Simulation summary

## bare Mo(110) surface, trimethylgallium adsorbed on a full inhibitor layer of butanethiol (bound by BuSH → C4H9S* + ½ H2; 5.9 per nm²), less one molecule per cell,, surface cell area 1.54 nm²
transition-state theory on optB88-vdW//r2SCAN+rVV10 results
remark: not checked against measurements; with estimated vibrations
lg(k_des/s⁻¹), molecular desorption, T = 150 °C: 10.9
lg(k_des/s⁻¹), molecular desorption, T = 250 °C: 11.9
lg(k_des/s⁻¹), molecular desorption, T = 350 °C: 12.6

## surface reaction CH3CCH_ads → CH3CC_ads + H_ads on single-crystal Ir(111)
RPBE//rev-vdW-DF2 results
remark: not checked against measurements
Δ_rE for separately adsorbed species: 0.51 eV

## YF3(010) slab, reaction Y* + F* + HCl(g) → YCl* + HF(g) at a top Y atom (originally bonded to 8 F), 1.66 nm² supercell
RPBE//r2SCAN+rVV10 results
remark: not checked against measurements
reaction energy of ligand uptake: 0.30 eV

## amorphous InGaZnO4, Zn atom (bonded to 5 O; 3.89 Å from the defect) at an O vacancy (charge 0; the missing O was bonded to 1 In, 1 Ga and 2 Zn; nearest metals Zn at 1.5 Å, Ga at 2.0 Å, Zn at 2.3 Å, In at 2.9 Å and Ga at 3.3 Å)
HSE06 on r2SCAN geometries results
remark: such values missed their lab check; a learned potential made the glass
C_Q (e²qQ/h) of ⁶⁷Zn: 13.8 MHz

## methylated a-SiO2 (SiOCH model) with 2.8 Si-CH3 and 1.4 OH per nm², reaction O-H* + TiCl4 → O-TiCl3* + HCl, surface cell area 1.45 nm²
r2SCAN+rVV10 results
remark: this method missed its lab check on barriers; one patch of a glass that a learned potential made; the slab may have a lower form
activation barrier relative to the adsorbed state: 0.59 eV
transition-state energy relative to the separated reactants: 0.00 eV

## β-Si3N4(0001) (NH2: 6.0 nm⁻², NH: 6.0 nm⁻²), band of the antisymmetric N-H stretch of weakly hydrogen-bonded NH2 bonded to Si (the higher in wavenumber of 2 such; one mode per cell) at the reacting site after the step Mo(CO)6 → Mo(CO)5* + CO, 1.5 nm² surface cell
r2SCAN+rVV10 results
remark: such values missed their lab check in r2SCAN+rVV10; the product may have lower forms
harm. freq.: 3637 cm^-1
harmonic frequency ω of the deuterated analog (D for H): 2683 cm^-1

## isolated neutral K–Sn diatomic system, lowest-lying state found, unrestricted orbitals
scalar-relativistic r2SCAN results
expectation value of the total spin-squared operator S² at r = 0.25 Å: 0.75
expectation value of the total spin-squared operator S² at r = 0.3 Å: 0.75
expectation value of the total spin-squared operator S² at r = 0.35 Å: 0.75
expectation value of the total spin-squared operator S² at r = 0.4 Å: 0.75
expectation value of the total spin-squared operator S² at r = 0.45 Å: 0.76
expectation value of the total spin-squared operator S² at r = 0.5 Å: 3.76

## surface reaction CH3C(C)O_ads → CH2C(C)O_ads + H_ads on single-crystal Ru(10-15)
harmonic transition-state theory on rev-vdW-DF2 results
remark: this method missed its lab check on barriers
log10(k_1/s⁻¹), forward step, T = 200 °C: 10.3
log10(k_1/s⁻¹), forward step, T = 300 °C: 10.7
log10(k_1/s⁻¹), forward step, T = 400 °C: 10.9
300 °C reverse rate constant per site at unit coverages, log10(k/s⁻¹): 7.0

## Pb_i in amorphous InGaZnO4, total charge +2, sample mean over the set of cells
DD-PBE0 on r2SCAN geometries results
remark: not checked against measurements; a learned potential made the glass; a lower path may be missing
E_m for migration 10 Å away from the lowest-energy site: 2.95 eV

## a 3-atom Cu cluster on monolayer 1T-PtSe2, unreacted with the surface
DFT (PBEsol) results
remark: the same calculation in r2SCAN+rVV10 missed its lab check; rests on an intact structure that is metastable against reacting with the surface
energy of the heaped or upright form less the flat-lying form: -0.06 eV

## the aqueous cleavage of the Si-N bond of SiF3-NHSiH3 (a cluster model of silicon nitride) by HF with acetic acid, 3 further explicit waters, etchant at 1 mol/L, its parts already together, associative path
PBE0-D3(BJ)/SMD//B3LYP-D4 results
remark: this method missed its lab check; the change with temperature is unreliable; ωB97M-V's Si-N barriers are far below those from measured etch rates
log₁₀(k_TST/s⁻¹) per bond (80 °C, [preassociated etchant] = 1 M): 6.2

## first transition state in the aqueous cleavage of the Si-O bond of Si(OSiH3)2(NH2)-OSiH3 (a cluster model of silicon oxynitride) by HF, 3 further explicit waters, etchant at 1 mol/L, associative path; at this point: Si-F forms
B3LYP-D4/C-PCM results
Si–O distance to the leaving group: 1.616 angstrom
magnitude of the imaginary wavenumber: 121 cm^-1
Si-F distance (forming bond): 2.348 angstrom
angle of the bond being formed to the leaving-group bond: 80 deg

## oxygen vacancy near the a-HfO2/a-InGa3Zn2O8 interface, distance to interface 2 = 6.3 Å, in a-InGa3Zn2O8, nearest neighbors 3 × Ga, 1 × Zn
HSE06 hybrid DFT results
remark: one site in one model; this method missed its lab check
isotropic HFCC (69Ga) of the atom with the largest spin population, charge state +1: 1271.0 MHz

## 4H-silicon carbide (P63mc), substitutional O on the C site neighboring antisite Si on the C sublattice, 4H polytype, charge 0, C1 symmetry, atom: the defect's O, with 2 Si as neighbours
RPBE at r2SCAN's lattice results
ω_E (stiffest axis, all other atoms clamped): 776 cm^-1

## diamond cubic silicon (Fd-3m), C in an interstitial position, charge -1, spin 1/2, about Cs symmetry, nucleus: Si with 4 Si at 2.36 to 2.44 Å, 5.72 Å from the atom with the most spin
HSE06 hybrid DFT results
atomic spin population (Voronoi partitioning): 0.039 electrons
s-projected spin magnetization within the atom's PAW sphere: 0.008 electrons
N_p↑ − N_p↓ in the atom's PAW sphere: 0.012 electrons

## amorphous HfO2 with 6.7 OH per nm², MoO2Cl2 adsorbed on a full inhibitor layer of butylphosphonic acid (bound by BuPO3H2 + OH* → PC4H10O3* + H2O; 3.3 per nm²), less one molecule per cell,, 1.19 nm² cell
transition-state theory on rev-vdW-DF2//r2SCAN+rVV10 results
remark: not checked against measurements; one patch of a glass that a learned potential made; with estimated vibrations
Arrhenius parameter E_a of molecular desorption at 400 °C: 0.76 eV
lg(k_des/s⁻¹), molecular desorption, T = 250 °C: 10.8
lg(k_des/s⁻¹), molecular desorption, T = 400 °C: 12.4

## the aqueous equilibrium [SiO2F(OH)]²⁻ + HF ⇌ [SiO2F2]²⁻ + H2O
PBE0-D3(BJ)/SMD//B3LYP-D4 with no outer waters results
remark: not checked against measurements, and ωB97M-V/SMD's mean absolute error on binding constants is 8.1 log units
common logarithm of the reaction equilibrium constant at 25 °C: 9.2

## isolated slab with 5 metal-atom layers built from bulk ferroelectric Pca21 ZrO2 in the (001) orientation, c as the polar axis, unpassivated, surface polarity assigned as cleaved
r2SCAN+rVV10 results
remark: not checked against measurements; the film left that phase as it relaxed, and what it became depends on the search
slab energy in excess of the bulk crystal divided by the total area of both surfaces: 2.086 J m-2
ΔE_tot w.r.t. the bulk P21/c phase: 730.0 meV per cation
vacuum level offset ΔE_vac (positive polar face minus negative polar face): -0.24 eV

## wz-GaN with a cation-site In concentration of 25%, fully relaxed, one Ga36In12N48 SQS, lowest unconstrained polarization switching pathway found for 48 f.u.
r2SCAN+rVV10 results
remark: not checked against measurements
ferroelectric switching energy barrier: 115.4 meV per formula unit

## ionizing collision of an electron with a free MoF4(OH) molecule producing MoF3(OH) + F⁺ + 2e
ωB97M-V//ωB97X-D3(BJ) results
remark: not checked against measurements
reaction threshold energy from thermochemistry at 0 K: 21.67 eV

## native oxide of tungsten, modeled as amorphous WO3 with 4.1 OH per nm², reaction O-H* + MoO2Br2 → O-MoOBr2(OH)*, in-plane cell area 1.46 nm², pressure of the gas 10 Pa
transition-state theory on HSE06-D3(BJ)//r2SCAN+rVV10 results
remark: r2SCAN+rVV10 missed its lab check on sticking probabilities; a lower path may exist; includes a surface proton's move; one patch of a glass that a learned potential made; the product can fall back, so it assumes a further step that takes 1 s; with estimated vibrations
log10 of the net rate per site in s⁻¹ at 150 °C, ignoring competing reactions: -4.9
log10 of the net rate per site in s⁻¹ at 250 °C, ignoring competing reactions: -6.7
log10 of the net rate per site in s⁻¹ at 350 °C, ignoring competing reactions: -7.9
log10 of the net rate per site in s⁻¹ at 450 °C, ignoring competing reactions: -8.8

## dissociative electron attachment to gas-phase PH3 yielding H⁻ and PH2
PBE0-D3(BJ)//ωB97X-D3(BJ) results
remark: not checked against measurements
reaction threshold energy from thermochemistry at 0 K: 2.78 eV

## amorphous In-Ga-Zn oxide (In:Ga:Zn = 3:2:1), O atom (bonded to 1 In and 2 Ga; 3.28 Å from the defect) at an O vacancy (charge +2; the missing O was bonded to 2 In and 1 Zn; nearest metals In at 2.3 Å, In at 2.6 Å, Zn at 2.8 Å, Ga at 2.9 Å and Ga at 3.4 Å)
HSE06 on r2SCAN geometries results
remark: such values missed their lab check; a learned potential made the glass
¹⁷O quadrupole coupling C_Q (eQV_zz/h): 4.58 MHz

## cyclo-CH(SiI3)CHCHCHCH/NiSi(111) (Ni/Si termination)
rev-vdW-DF2 results
d_min(C–Si), adsorbate C to surface Si: 1.93 angstrom
d_min(C–Ni), adsorbate C to surface Ni: 2.21 angstrom
maximum I-Si bond length within the adsorbate: 2.47 angstrom
Si-C bond length of the adsorbed species: 1.89 angstrom
longest C-C bond length in the adsorbate: 1.55 angstrom

## m-Hf0.5Zr0.5O2 (110) slab in vacuum (P21/c, 8 cation layers), alternating Hf/Zr layers, NH substituted for O at 1 site(s) per 38 Å² cell on each side
one-shot HSE06 on r2SCAN+rVV10 orbitals and geometries results
remark: not checked against measurements
γ_surf (mean of both faces, relative to the crystal and free NH3 and H2O at 0 K): 1.91 J m-2
E_rel w.r.t. bulk monoclinic P21/c, NH3(g) and H2O(g) at 0 K: 570.4 meV per cation
parent bulk phase energy with the monoclinic (P21/c) bulk set to zero: 0.1 meV per cation
energy per O-to-NH exchange on the clean film by reaction with NH3 and loss of H2O (products minus reactants): 1.122 eV

## CH2CH/MoSi2(110) (tetragonal phase, Mo/Si-terminated)
rev-vdW-DF2 results
d_min(C–Si), adsorbate C to surface Si: 1.89 angstrom
d_min(C–Mo), adsorbate C to surface Mo: 2.31 angstrom
C-H bond length of the adsorbed species: 1.10 angstrom
C-C bond length of the adsorbed species: 1.42 angstrom

## gaseous SnMe3(NH2), name: amidotrimethyltin
ωB97X-D3(BJ) results
min. Sn-C distance (centre to ligand): 2.127 angstrom
largest Sn–C separation between centre and ligand: 2.138 angstrom
d(Sn–N): 2.037 angstrom
minimum C-Sn-C angle: 111 deg
widest angle at tin between two Sn–C bonds: 113 deg
smallest carbon–tin–nitrogen angle: 105 deg

## amorphous In-Zn oxide (In:Zn = 2:1), O atom (bonded to 3 In and 1 Zn at 1.93 to 2.30 Å), defect-free, quenched sample 2
r2SCAN meta-GGA results
remark: such values missed their lab check; a learned potential made the glass
¹⁷O quadrupole coupling C_Q (eQV_zz/h): -2.20 MHz
EFG asymmetry parameter η: 0.12

## Al2O3 (amorphous, 7.2 surface OH per nm²), surface Al atom (bonded to 4 O; 3.4 Å below the adsorbate-free surface's top heavy atom) beside intact adsorbed MoF6, adsorption density 0.90 nm⁻²
r2SCAN on r2SCAN+rVV10 geometries results
remark: one small patch, and a learned potential made the glass; the surface is metastable, as it has a lower form; includes a rearrangement of the slab; at best metastable, as a reacted form is lower; a bond of the surface opens
ground-state QTAIM charge of Al: 2.48 e
atoms-in-molecules (AIM) charge on Al with the core vacancy present and its charge counted: 2.92 e

## amorphous Al2O3 on amorphous SiO2, O atom (bonded to 1 Si at 1.71 Å and 2 Al at 1.84 to 2.07 Å; 4.3 Å from the defect's centre; 0.9 Å into the amorphous Al2O3 from the interface) at an O vacancy (charge +2; 0.5 Å into the amorphous SiO2 from the interface) in a stack
r2SCAN ΔSCF on HSE06 geometries results
remark: atoms' shifts narrowly missed their lab check; one small model of the interface
defect-induced shift in the O 1s binding energy of the same atom: 2.29 eV

## cubic zinc telluride, substitutional Ge on the Zn site
r2SCAN+rVV10 results
number of unpaired electrons (q = +2): 0.0
number of unpaired electrons (q = +1): 1
number of unpaired electrons (q = 0): 0.0
number of unpaired electrons (q = -2): 0.0
local magnetic moment on the Ge atom in charge state +1, within its PAW sphere: 0.14 μ_B

## clean AlN(10-10), reaction GaCH3(g) → GaCH3* (adsorption of a growth species), 1.23 nm² cell
rev-vdW-DF2//r2SCAN+rVV10 results
remark: not checked against measurements
energy of adsorption (negative when energetically favourable): -2.14 eV